| Compound | Space group | Theory | Remark | Mixing enthalpy with respect to Pmm2 Pt<sub>3</sub>Li<sub>3</sub>ZnSn and Pmm2 Pt<sub>3</sub>Li<sub>3</sub>ZnGe [meV per atom] |
|---|---|---|---|---|
| Pt6Li6Zn2SnGe | Fmm2 | PBE | doubtful: it includes the strain energy of another functional's geometry | 0.605 |